With TASK, we obtain for B on Si's site near the interface of SiO2 on the polar faces of 4H-SiC (1.5 Å into the amorphous SiO2 from interface 2, the C face, (000-1), of 4H-SiC against SiO2, at a site bonded to 1 C + 3 O) (remark: one site in one model; the same calculation in HSE06 missed its lab check) an effective electron correlation energy, U_eff, of the defect in charge state 0 of 1.48 eV.